Simulation summary

monoclinic zirconia, Rh replacing Zr, charge -2, spin 1/2, about C1 symmetry, nucleus: Zr with 7 O at 1.98 to 2.27 Å, 3.26 Å from the atom with the most spin by HSE (remark: not checked against measurements; this charge is never the stable one) -> CQ(⁹¹Zr) -35.5 MHz, asymmetry parameter of the electric-field-gradient (EFG) tensor 0.64
HZO (#7), complex formed by Sr replacing Hf and Sr replacing Hf, polar orthorhombic phase, Hf and Zr in alternate (001) planes, charge -1, spin 1/2, about C1 symmetry, nucleus: Zr with 7 O at 2.02 to 2.29 Å, 3.99 Å from the atom with the most spin by DD-PBE0 on HSE06 geometries (remark: this charge is never the stable one) -> CQ(⁹¹Zr) 23.4 MHz, net spin within the atom's Voronoi cell 0.010 electrons